## Al$_2$S$_2$Se (space group P-3m1, #164)
r2SCAN+D3(BJ)-ATM results
volume: 22 Å³ per atom

## lead hafnium zirconium oxide Pb$_2$HfZrO$_6$ (space group I4mm, #107), -1% (110) biaxial strain
r2SCAN results
volume: 14 Å³ per atom

## PbSiC$_2$ (space group P3m1, #156), -1.5% (10-10) biaxial strain
PW91 results
volume: 14 Å³ per atom

## MoSi2-type Au$_2$Al
r2SCAN results
volume: 16 Å³ per atom